LaPtSb (space group P6_3mc) / r2SCAN meta-GGA / mass density: 9.90 g/cc / E_hull (compound itself excluded from the hull): -98 meV atom⁻¹ / cohesive energy: 5.39 eV atom⁻¹ / DOS(EF): 0.20 per eV per atom
CuTe2I (space group P21/c) / r2SCAN+D3 / mass density: 5.89 g/cc / E_hull (compound itself excluded from the hull): -24 meV atom⁻¹
RbScI3 (space group Pnma) / r2SCAN+rVV10 / mass density: 4.42 g/cc / cohesive energy: 3.29 eV atom⁻¹ / DOS(EF): 0.083 per eV per atom
Y2O3 (space group R-3c) / r2SCAN meta-GGA / mass density: 5.15 g/cc / E_hull (compound itself excluded from the hull): 50 meV atom⁻¹ / cohesive energy: 7.17 eV atom⁻¹ [experimental value: Y2O3 (Ia-3): density 5.01 g/cm³ (theoretical density); Y2O3 (cubic, Ia-3): cohesive energy 7.27 eV per atom (atomization enthalpy at 298 K, thermochemical cycle)]